- BaAgAl2 in No. 166: DFT-PBEsol bulk elastic modulus 46 GPa
- HfTi3Mo2Pt2 in I4mm: MACE-MPA-0 (machine-learned potential) bulk elastic modulus 173 GPa